When cyclo[C(CH(CH₃)₂)CH₂CH₂CH(CH₃)CH₂CH₂]/Ru(10-15) adsorption system is calculated with rev-vdW-DF2 (remark: this method missed its lab check), the formation energy (against CH4(g) and H2(g)) is 5.38 eV.